Simulation summary

Calculations on tetragonal CdZnSi2As4 (No. 82) with r2SCAN yield a volume per atom of 22.7 A^3/atom.

With r2SCAN, we obtain for cubic CdIn2S4 a clamped-ion permittivity ε∞ computed with the r2SCAN functional of 6.36. In the lab, it shows an electronic permittivity of 6.5.

With r²SCAN+rVV10, we obtain for the (20-1) surface of Ag2Ga2Te3S (C2) a surface energy σ of 0.47 J/m2.

With r²SCAN+rVV10, we obtain for monoclinic HfTeSe4 (No. 10) a formation enthalpy of -0.76 eV per atom.

With r2SCAN, we obtain for KNaLaNbO5 (P4/nmm) a magnetic moment of 0.00 μ_B/atom.

Calculations on tetragonal Tl2Hg5Te8 (No. 119) with r²SCAN+rVV10 yield a formation enthalpy of -0.16 eV per atom.

With r2SCAN, we obtain for the (110) surface of FeCo3Ga2 (P4/mmm) a work function φ of 4.82 eV.

Calculations on the (100) surface of LiSc16Co24Ir7 (C2/m) with r2SCAN yield a surface energy σ of 2.03 J/m2.

With r2SCAN, we obtain for trigonal Ag18RuN6Se5O18 (No. 143) a G of 10 GPa and a modulus of elasticity of 29 GPa.

Calculations on a neutral N vacancy in ZnIn2GeN4 (I-42m) with r2SCAN yield a vacancy-induced change in total magnetic moment of 0.00 μB.

Calculations on Ag on Mo's site in I-Cu2MoS4 (I-42m) with the study of a defect in HSE06 (with r²SCAN+rVV10's lattice and size correction) yield a donor level below the CBM (HSE06) of 1.45 eV, a HSE06 acceptor ionisation energy of the defect, measured from the top of the valence band of 1.00 eV and a deepest defect level from the nearest band edge (HSE06) of 0.98 eV.

Calculations on the (100) surface of CoTaTe3 (P21/m) with r2SCAN yield a surface energy σ of 0.04 J/m2.

Calculations on a (10-2) slab of monoclinic TiTaN (No. 10) with r2SCAN yield a surface energy σ of 2.55 J/m2.

Calculations on the (112) surface of Ta4NbGe3 (I4/mcm) with r2SCAN yield a surface energy σ of 2.05 J/m2.

With r2SCAN, we obtain for Y3Ga4 (Immm) a G of 54 GPa and a modulus of elasticity of 130 GPa.

Calculations on Mg4ZnO5 (C2/m) with r2SCAN yield an ε_STH − ε_VBM of 1.63 eV and a STH binding energy of 0.563 eV.